First-principles data

* ordered Nb<sub>3</sub>In<sub>0.25</sub>Ga<sub>0.75</sub> (space group Pmmm): DFT-r2SCAN real relative permittivity (n² − k²) at 633 nm -1.3, imaginary part of the relative permittivity at 633 nm 28
* Ca<sub>6</sub>AsN<sub>2</sub>I<sub>3</sub> (space group C2/m): r2SCAN+rVV10 shifted to the HSE06 gap refractive index at 589 nm for light polarized along b 2.47, RI at 589 nm (along a) 2.47, refractive index along c* at a wavelength of 589 nm 2.50
* tantalum iron aluminum carbide (Ta<sub>3</sub>FeAl<sub>2</sub>C) (space group Fd-3m): DFT-r2SCAN calculated energy band gap 0.00 eV
* Na<sub>2</sub>CO<sub>3</sub> (space group C2/m): DFT-r2SCAN effective mass of electrons 0.62 m0
* NaBiWMoO8 (space group I-4): r2SCAN shifted to the HSE06 gap RI at 589 nm (polarization ⊥ c) 2.31, index of refraction along c at a wavelength of 589 nm 2.19
* K<sub>2</sub>RaSnPo<sub>4</sub> (space group I-42m): r2SCAN+rVV10 mean Bader charge on potassium atoms 0.78 e, mean Bader charge on radium atoms 1.40 e, mean Bader charge on tin atoms 0.53 e, mean Bader charge on polonium atoms -0.87 e
* Tl2SI6 (space group Fm-3m): r2SCAN+rVV10 shortest S–I bond length 2.72 Å, shortest Tl–I bond length 3.87 Å
* CsGeVF6 (space group No. 1): r2SCAN+U electron density-of-states effective mass 23 m0, conduction band effective density of states N<sub>c</sub> at 300 K 2.7e+21 cm^-3, energy separation to the next conduction band of the same spin 1.37 eV, energy distance to the bottom of the conduction band of opposite spin 1.20 eV, effective mass (holes) 23 m0, effective hole mass for density of states calculations 16 m0
* C<sub>6</sub>H<sub>6</sub>N<sub>4</sub>O<sub>8</sub> (space group P-1): r2SCAN+rVV10 shortest C–H bond length 1.08 Å, shortest O–N bond length 1.22 Å, nearest-neighbour N–N distance 1.38 Å, shortest C–O bond length 1.41 Å
* Ba<sub>2</sub>PdCmO<sub>6</sub> (space group Fm-3m): DFT-r2SCAN position of the highest-frequency peak in the oxygen NQR spectrum 2.23 MHz
* C<sub>14</sub>H<sub>8</sub>Br<sub>2</sub>S<sub>2</sub> (space group C2/c): r2SCAN+rVV10 shifted to the HSE06 gap threshold energy for direct absorption of 1 per micrometer 3.81 eV, calculated offset of the absorption onset above the band gap 0.07 eV, threshold energy for direct absorption of 10 per micrometer 4.38 eV, direct absorption coefficient at 589 nm 0.00 per μm, ideal solar cell efficiency η (thickness L = 0.5 μm, direct absorption) 0.2 %
* Ba3RuO6 (space group C2/m): DFT-HSE06 calculated energy band gap 1.19 eV